* rubidium tellurite in #147: HSE computed electronic band gap 4.8 eV
* silver copper tantalum telluride (Ag2CuTaTe4) in #111: r²SCAN computed electronic band gap 1.4 eV